Simulation summary

SrCaCo4Ga2B2 (C2) | SCAN+rVV10 (remark: doubtful: it includes the strain energy of another functional's geometry) | alloy formation enthalpy from the F222 parent compounds SrCaCo4Ga4 and SrCaCo4B4: 104.8 meV atom⁻¹